Simulation summary

PET-OMAD-S (machine-learned potential) predicts that the CaRhSi (100) surface (P4/nmm, tetragonal) (film thickness 8.2 Å) has an E$_{surf}$ of 1.19 J m-2. HSE06 gives Mn$_6$ZnGeN$_2$ (P4/mmm, tetragonal) a maximum site-projected spin moment of 3.579 μB. MACE-MPA-0 (machine-learned potential) gives a nitrogen-for-oxygen substitution (N$_{O}$) in Ba$_2$LaRhO$_6$ (Fm-3m, cubic) (sublattice concentration 1/18) a substitution energy E$_{sub}$ of 4.10 eV. AM05 predicts that Hf$_3$Pd$_4$Si$_4$ (Immm, orthorhombic) has a D(E) averaged from about 0.4 eV below to about 0.4 eV above E$_F$ of 0.342 states/eV per atom.